## bixbyite In<sub>2</sub>O<sub>3</sub> in Ia-3, Ir<sub>In</sub> defect, charge +1, spin 1/2, on the In site with 6 O at a mean 2.18 Å, about Ci symmetry, nucleus: In with 6 O at 2.11 to 2.22 Å, 3.83 Å from the atom with the most spin, mean of 4 alike
HSE06 results
indium-115 quadrupole coupling constant eQV_zz/h: -136 MHz
asymmetry parameter of the electric-field-gradient (EFG) tensor: 0.38
Voronoi spin population of the atom: 0.001 electrons

## β-Ga2O3 in C2/m, In on Ga's site next to S on O's site, charge +1, spin 1/2, on the O site with 3 Ga at a mean 1.91 Å and the Ga site with 6 O at a mean 2.00 Å, about C1 symmetry, nucleus: In with 5 O at 2.06 to 2.18 Å and 1 S at 2.53 Å, part of the defect, 2.53 Å from the atom with the most spin
r²SCAN on HSE06 geometries results
remark: this charge is never the stable one
indium-115 quadrupole coupling constant eQV_zz/h: 103 MHz
Voronoi spin population of the atom: 0.036 electrons

## monoclinic InGaZnO<sub>4</sub> (indium gallium zinc oxide) in P2/m, W<sub>In</sub>-v<sub>Ga</sub> complex, Ga and Zn ordered in rows, charge -1, spin 1/2, on the In site with 6 O at a mean 2.19 Å, about C1 symmetry, nucleus: In with 6 O at 2.13 to 2.31 Å, 3.34 Å from the atom with the most spin
r²SCAN on HSE06 geometries results
remark: sensitive to the k-mesh
indium-115 quadrupole coupling constant eQV_zz/h: 237 MHz
Voronoi spin population of the atom: 0.018 electrons

## rutile SnO<sub>2</sub>, In<sub>Sn</sub>-In<sub>Sn</sub> complex, charge 0, spin 1, about Cs symmetry, nucleus: In with 6 O at 2.07 to 2.30 Å, part of the defect, 2.25 Å from the atom with the most spin
DD-PBE0 on HSE06 geometries results
indium-115 quadrupole coupling constant eQV_zz/h: 214 MHz
Voronoi spin population of the atom: -0.009 electrons